How well do first-principles methods describe Ce5Si4 (P41212)?

Density: experiment: 5.707 g/cm³ (X-ray) | calculated: r²SCAN 5.72 g/cm³